First-principles data

Crystal	Space group	Case	Theory	Remark	Result
hexagonal La2O3	P-3m1	N on O's site, charge -1, on the O site with 4 La at 2.37 to 2.45 Å	r2SCAN meta-GGA	-	Bader charge of La (mean over 3 atoms 2.3 Å from the defect's centre) 2.01 e; Bader charge of La (one atom 2.4 Å from the defect's centre) 2.01 e; Bader charge of O (mean over 3 atoms 3.0 Å from the defect's centre) -1.37 e; Bader charge of O (mean over 3 atoms 3.2 Å from the defect's centre) -1.44 e; Bader charge of La (one atom 3.6 Å from the defect's centre) 2.08 e; Bader charge of O (mean over 4 atoms 3.9 Å from the defect's centre) -1.37 e
amorphous Ta4N5 with one added La atom	-	relaxed from the largest voids, mean over sites	r2SCAN meta-GGA	a learned potential made the glass	Bader charge of La (at rest) 1.76 e; Bader volume of La (at rest) 18.1 Å³; magnetic moment of La (at rest) 0.0 μB; distance from La to its nearest atom (at rest) 2.36 Å
amorphous LaAlO3 with one added La atom	-	charge +3, mean over cells	r2SCAN meta-GGA	a learned potential made the glass	Bader charge of La (at the start of migration) 2.13 e; net spin moment (at the start of migration) 0 μB; distance from La to its nearest atom (at the start of migration) 2.37 Å; strain energy of the glass (at the start of migration) 5.54 eV
amorphous TaN with one added La atom	-	relaxed from the largest voids, mean over sites	r2SCAN meta-GGA	a learned potential made the glass	Bader charge of La (at the easiest hop's saddle) 1.56 e; Bader volume of La (at the easiest hop's saddle) 19.3 Å³; magnetic moment of La (at the easiest hop's saddle) 0.0 μB; distance from La to its nearest atom (at the easiest hop's saddle) 2.29 Å